Simulation summary

At the RPBE//r²SCAN+rVV10 level, (0001)-oriented α-quartz SiO$_{2}$ taken from a bare surface of siloxane bridges to a loading of 0.7 adsorbed HBr per nm² (1.44 nm² cell) (remark: a rebuilt layer, which a real surface needn't reach) shows a shift of the vacuum level from the unmodified surface (against the potential deep in the slab) of -0.15 eV.

According to HSE06 on r²SCAN geometries, an O atom (bonded to 2 In and 1 Ga at 1.86 to 2.15 Å) in a-InGaZnO$_{4}$ at a low density of 5.53 g/cm³ (defect-free, quenched sample 3) (remark: such values missed their lab check; a learned potential made the glass; the sign means little, as η is near 1) has a quadrupole coupling C_Q of ¹⁷O of 5.33 MHz.